DFT results

formula; symmetry; case; functional; remark; formation enthalpy [eV]
lead monoselenide; P-3m1, no. 164; neutral V(Se), Pb-rich limit, 36-atom supercell; r2SCAN; doubtful: the cells may differ in a second way, such as a distortion that only some of them made, so their differences needn't come from the stated change; 0.76